DFT (PBEsol) predicts that the (100) surface plane of tetragonal Co₂NiSi₆ in I4/mmm (slab thickness = 3.8 Å) has a surface formation energy of 1.81 J/m2.
DFT (PBE) gives the (11-20) surface plane of hexagonal VMoN₂ in P6₃/mmc (slab thickness = 6.9 Å) (remark: doubtful: it includes the strain energy of another functional's geometry) a surface formation energy of 2.60 J/m2.
DFT (PBE) gives the (110) surface plane of tetragonal SrCaPBr in P4/mmm (slab thickness = 9.2 Å) (remark: doubtful: it includes the strain energy of another functional's geometry) a surface formation energy of 0.27 J/m2.
MACE-MPA-0 (machine-learned potential) gives the (100) surface plane of orthorhombic TaNbO₅ in Pmn2₁ (slab thickness = 3.8 Å) a surface formation energy of 0.56 J/m2.
DFT (PBEsol) gives the (100) surface plane of orthorhombic ordered Sn₀.₅Si₀.₅O₂ in Pmn2₁ (slab thickness = 7.4 Å) a surface formation energy of 1.64 J/m2.
DFT (PBE) predicts that the (11-20) surface of In2AsSb in P3m1 (6.8 Å film) has a surface formation energy of 0.34 J/m2.
DFT (PBEsol) predicts that the (11-20) surface of InScSe3 in P63/mmc (8.6 Å film) has a surface formation energy of 0.28 J/m2.
WC gives the (111) surface plane of cubic TiGa₃ in Pm-3m (slab thickness = 11.4 Å) (remark: doubtful: it includes the strain energy of another functional's geometry) a surface formation energy of 0.55 J/m2.
DFT (PBE) gives the (110) surface plane of cubic ordered LiMg₀.₅Cd₀.₅ in Fm-3m (slab thickness = 4.7 Å) a surface formation energy of 0.59 J/m2.
PET-MAD-S 1.6+D3(BJ) (machine-learned potential) gives the (11-20) surface plane of CuPt-type In₀.₅Al₀.₅P (slab thickness = 12.1 Å) a surface formation energy of 0.94 J/m2.
Experimentally, Ag (Fm-3m) has a mean surface energy of 1.14 J/m² (crystal-vapour). RPBE gives the (0001) surface plane of hexagonal close-packed metallic silver (slab thickness = 4.7 Å) (remark: doubtful: it includes the strain energy of another functional's geometry) a surface formation energy of 0.55 J/m2.
rSCAN gives the (110) surface plane of orthorhombic TiVGe₄ in F222 (slab thickness = 4.3 Å) (remark: doubtful: it includes the strain energy of another functional's geometry) a surface formation energy of 0.99 J/m2.
AM05 gives the (100) surface plane of orthorhombic Ni₂InSb in Pmn2₁ (slab thickness = 7.6 Å) a surface formation energy of 1.31 J/m2.
SevenNet-l3i5 (machine-learned potential) predicts that the (001) surface plane of B20 ruthenium monosilicide (slab thickness = 9.4 Å) has a surface formation energy of 1.81 J/m2.
DFT (r2SCAN) gives the (100) surface plane of tetragonal ThPd₂Si₂ in I4/mmm (slab thickness = 6.3 Å) a surface formation energy of 1.75 J/m2.
EAM (force field) gives the (001) surface plane of monoclinic PdAu₄ in C2/m (slab thickness = 12.0 Å) a surface formation energy of 1.14 J/m2.